| crystal | space group | case | theory | remark | residual resistivity ρ_0 [uOhm cm] | residual resistivity per unit defect concentration [μΩ cm per % of sites] |
|---|---|---|---|---|---|---|
| Si2V | P6222, No. 180 | randomly placed Si atoms on V sites, 17% of V sites, equivalent to 5.8 per 100 total lattice sites, no thermal vibrations, isotropic average | r²SCAN + Kubo-Greenwood on PBEsol geometries | not checked against measurements; the host has few or slow carriers, so it may be off severalfold | 187 | 32 |
| Si2W | I4/mmm, No. 139 | randomly placed W vacancies, 37% of W sites, equivalent to 12.2 per 100 total lattice sites, no thermal vibrations, isotropic average | r²SCAN + Kubo-Greenwood on PBEsol geometries | not checked against measurements; over 15% unsure, as the sampled cells differ; the true value may be far higher, owing to localization; the host has few or slow carriers, so it may be off severalfold; many defects may have changed form on relaxing; a cell changed shape, which a film might not allow | 477 | 39 |
| AlRh | Pm-3m, No. 221 | randomly placed Rh atoms on Al sites, 24% of Al sites, equivalent to 11.8 per 100 total lattice sites, no thermal vibrations, isotropic average | PBEsol + Kubo-Greenwood | not checked against measurements; a cell changed shape, which a film might not allow | 159 | 13 |
| AlRu | Pm-3m, No. 221 | randomly placed Ru vacancies, 6% of Ru sites, equivalent to 2.8 per 100 total lattice sites, no thermal vibrations, isotropic average | LDA + Kubo-Greenwood on PBEsol geometries | not checked against measurements | 18.8 | 6.6 |